| crystal | symmetry | functional | CBM effective mass [m_0] |
|---|---|---|---|
| Na1 Pa3 Rb4 Se8 | R-3m, No. 166 | r2SCAN+rVV10 | 5.90 |